First-principles data

| Crystal | Case | Theory | Remark | Result |
|---|---|---|---|---|
| non-crystalline SiO₂ with 4.1 surface OH groups per square nanometer | reaction O-[C4H12NSi]* + HfCp2Cl2 → O-Hf(C5H5)2Cl* + [C4H12NSi]Cl (HfCp2Cl2 = dichlorobis(cyclopentadienyl)hafnium) at a full inhibitor layer of bis(dimethylamino)dimethylsilane (bound by SiMe2(NMe2)2 + H* → SiC4H12N* + C2H7N; 2.1 per nm²), less one molecule per cell,, lateral cell area: 1.45 nm² | r2SCAN+rVV10 | a spectator ligand has slipped on or left its metal; one patch of a glass that a learned potential made; the reference layer relaxed to a lower form; the slab has a lower form | r‡(Si–Cl) for the reacting atoms 2.43 Å; r‡(Hf–O) for the reacting atoms 2.31 Å; r‡(Si–O) for the reacting atoms 2.14 Å; r‡(Hf–Cl) for the reacting atoms 2.64 Å |
| hydroxylated monoclinic ZrO₂(1̄11) with 4.5 bridging OH nm⁻² | reaction O-[C3H9Si]* + MoCl5 → O-MoCl4* + [C3H9Si]Cl at a full inhibitor layer of (dimethylamino)trimethylsilane (bound by SiMe3(NMe2) + H* → SiC3H9* + C2H7N; 3.0 per nm²), lateral cell area: 1.33 nm² | r2SCAN+rVV10 | a surface atom is drawn up, over an unknown barrier; an unconfirmed saddle; other bonds change too | r‡(Si–Cl) for the reacting atoms 2.50 Å; r‡(Mo–O) for the reacting atoms 1.74 Å; r‡(Si–O) for the reacting atoms 1.90 Å; r‡(Mo–Cl) for the reacting atoms 2.52 Å |
| non-crystalline Al₂O₃ with 7.2 surface OH groups per square nanometer | reaction O-[C4H11Si]* + MoCl5 → O-MoCl4* + [C4H11Si]Cl at a full inhibitor layer of butylsilane (bound by SiH3(nBu) + H* → SiC4H11* + H2; 2.7 per nm²), lateral cell area: 1.11 nm² | r2SCAN+rVV10 | an unconfirmed saddle; one patch of a glass that a learned potential made; the slab has a lower form | r‡(Si–Cl) for the reacting atoms 2.30 Å; r‡(Mo–O) for the reacting atoms 1.91 Å; r‡(Si–O) for the reacting atoms 1.94 Å; r‡(Mo–Cl) for the reacting atoms 2.50 Å |
| non-crystalline TiO₂ with 4.1 surface OH groups per square nanometer | reaction O-[C5H13O2Si]* + HfCl4 → O-HfCl3* + [C5H13O2Si]Cl* at a full inhibitor layer of trimethoxy(propyl)silane (bound by Si(nPr)(OMe)3 + H* → SiC5H13O2* + CH4O; 2.0 per nm²), less one molecule per cell,, lateral cell area: 1.46 nm² | r2SCAN+rVV10 | one patch of a glass that a learned potential made | r‡(Si–Cl) for the reacting atoms 2.26 Å; r‡(Hf–O) for the reacting atoms 2.07 Å; r‡(Si–O) for the reacting atoms 2.21 Å; r‡(Hf–Cl) for the reacting atoms 2.57 Å |
| a-Si₃N₄ slab terminated by NH₂ (4.3 nm⁻²) and NH (4.3 nm⁻²) | reaction N-[C3H7Cl2Si]* + HfCl4 → N-HfCl3* + [C3H7Cl2Si]Cl at a full inhibitor layer of trichloro(propyl)silane (bound by Si(nPr)Cl3 + H* → SiC3H7Cl2* + HCl; 2.6 per nm²), lateral cell area: 1.16 nm² | r2SCAN+rVV10 | one patch of a glass that a learned potential made; the slab has a lower form | r‡(Si–Cl) for the reacting atoms 2.22 Å; r‡(Hf–N) for the reacting atoms 2.43 Å; r‡(Si–N) for the reacting atoms 2.14 Å; r‡(Hf–Cl) for the reacting atoms 2.58 Å |
| non-crystalline Ta₂O₅ with 4.7 surface OH groups per square nanometer | reaction O-[C4H12NSi]* + MoCl5 → O-MoCl4* + [C4H12NSi]Cl at a full inhibitor layer of bis(dimethylamino)dimethylsilane (bound by SiMe2(NMe2)2 + H* → SiC4H12N* + C2H7N; 3.1 per nm²), less one molecule per cell,, lateral cell area: 1.27 nm² | r2SCAN+rVV10 | an unconfirmed saddle; one patch of a glass that a learned potential made; other bonds change too; the slab has a lower form | r‡(Si–Cl) for the reacting atoms 2.49 Å; r‡(Mo–O) for the reacting atoms 1.73 Å; r‡(Si–O) for the reacting atoms 2.04 Å; r‡(Mo–Cl) for the reacting atoms 2.53 Å |
| non-crystalline InGaZnO₄ with 6.9 surface OH groups per square nanometer | reaction O-[C3H9Si]* + HfCl4 → O-HfCl3* + [C3H9Si]Cl at a full inhibitor layer of (dimethylamino)trimethylsilane (bound by SiMe3(NMe2) + H* → SiC3H9* + C2H7N; 3.4 per nm²), lateral cell area: 1.16 nm² | r2SCAN+rVV10 | one patch of a glass that a learned potential made; the slab has a lower form | r‡(Si–Cl) for the reacting atoms 2.20 Å; r‡(Hf–O) for the reacting atoms 2.03 Å; r‡(Si–O) for the reacting atoms 2.33 Å; r‡(Hf–Cl) for the reacting atoms 2.63 Å |